compound	symmetry	case	theory	remark	result
hafnium niobium oxide (Hf₇NbO₁₆)	P1	-	r²SCAN	-	density 9.99 g/cm³; energy above competing phases 42 meV/atom; cohesive energy 7.65 eV/atom
ThSi2-type YSi2	I41/amd	(105) surface	BEEF-vdW, on RPBE's structures	-	adsorption energy of O by BEEF-vdW -1.18 eV
Pd5PbSb	P4/mmm	(100) surface	r²SCAN	-	surface energy 1.06 J/m²
calcium iridium germanide (Ca₃Ir₄Ge₄)	I4̄3m	(310) surface	GGA-PBEsol	perhaps lowered by a distortion	surface energy 1.38 J/m²
potassium lithium platinum oxide (K₃LiPtO₄)	C2/c	-	HSE06	-	volume 16.5 Å³ per atom
cesium sodium arsenide (Cs₂Na₂As)	R3̄m	(0001) surface	r2SCAN+rVV10	-	work function 2.42 eV
cubic AlLaO₃	Pm3̄m	-	r2SCAN, for its lowest face	-	surface energy 1.63 J/m²; ionisation energy of the face 6.50 eV
ordered Mg₀.₂₅Zn₀.₇₅Te	Pmn2₁	-	r²SCAN	-	electronic permittivity by r2SCAN 6.87
NiAs-type PtSn	P63/mmc	(11-20) surface	r²SCAN	-	work function 4.64 eV
C₂GaLiO₆	R3̄	-	HSE06	-	computed least direct gap 6.68 eV; computed band gap with spin-orbit coupling 5.88 eV
Sn3S4	C2/m	interstitial Zn	a hydrogen-like model (on r2SCAN+rVV10's band mass)	a hydrogen-like estimate	defect's donor level, below the conduction-band bottom 0.00 eV; defect's deepest level, from the nearer band edge 0.01 eV
AgInGeS4	I-4	-	r2SCAN+rVV10	-	density 4.40 g/cm³; energy above competing phases -5 meV/atom; cohesive energy 3.67 eV/atom
manganese cobalt boride (MnCo₃B₄)	Pm	-	r²SCAN	-	computed band gap 0.00 eV
benitoite-type BaO₉Si₄	-	-	DD-RSH-CAM with spin-orbit coupling	-	computed band gap 8.60 eV
YPdAl	Pnma	(100) surface	r²SCAN	-	surface energy 1.52 J/m²
PmAu₅ intermetallic	F4̄3m	-	r²SCAN	-	shear modulus 26 GPa; Young's modulus 72 GPa